Computed values

According to r2SCAN+rVV10, (1-ethyl-1,4-cyclohexadiene)(ethylbenzene)ruthenium adsorbed on a full inhibitor layer of bis(dimethylamino)dimethylsilane (bound by SiMe2(NMe2)2 → SiC6H17N2* + ½ H2; 1.9 per nm²) on bare Ru(0001) (1.57 nm² cell) has a shortest distance from the molecule's H to an inhibitor's H of 2.11 Å, a height of the precursor's Ru above the undisturbed layer's top heavy atom of 2.7 Å and a net Bader charge of the adsorbed molecule of -0.01 e.